Calculated properties

| compound | symmetry | case | method | remark | result |
|---|---|---|---|---|---|
| Al2Te3 | Cc | - | r2SCAN+rVV10 | - | lattice thermal conductivity in its best direction at 300 K by the Boltzmann equation in r2SCAN 4.14 W/(m K) |
| BaBiO2(NO3) | Cm, monoclinic | - | r2SCANh | without LO-TO splitting | highest zone-center phonon frequency 1460 cm⁻¹ |
| ZnBeSe2 | P-4m2, tetragonal | temperature: 300 | Boltzmann equation in the hybrid HSE06 | - | mean lattice thermal conductivity in HSE06 at 300 K 22.86 W/(m K); lattice thermal conductivity in its worst direction at 300 K by the Boltzmann equation in HSE06 18.64 W/(m K); ratio of the best direction's lattice thermal conductivity to the worst's at 300 K by the Boltzmann equation in HSE06 1.34; mean width of the phonons, as a share of their frequency, at 300 K by the Boltzmann equation in HSE06 0.55 %; share of the lattice thermal conductivity that is tunnelling between modes at 300 K by the Boltzmann equation in HSE06 0.21 % |
| Ca3Ga2Si3O12 garnet (110) surface | - | - | DFT-r2SCAN | - | ionization potential 6.00 eV |
| NdFe2Al | Pmma | - | DFT-r2SCAN | - | formation energy -0.18 eV per atom |
| MgZr5N6 | P-3m1, trigonal | - | r2SCAN+rVV10 | - | bulk modulus 237 GPa |
| La3ScO6 | R-3, rhombohedral | - | DFT-r2SCAN | - | lattice thermal conductivity in its best direction at 300 K by the Boltzmann equation in r2SCAN 5.57 W/(m K) |
| MgZrO3 | R-3 | - | DFT-r2SCAN | - | density 4.69 g/cm³; energy above competing phases 73 meV/atom; cohesive energy 6.54 eV/atom |